Calculated properties

Formula & Space group & Case & Method & Frequency of the lowest Γ-point optical mode (negative values denote imaginary frequencies) [cm⁻¹] \\
\hline
copper aluminum telluride & P3m1 & - & LDA & 34.00 \\
chalcopyrite magnesium silicon phosphide & - & -0.8% uniaxial strain along [001] & PBEsol & 114.7 \\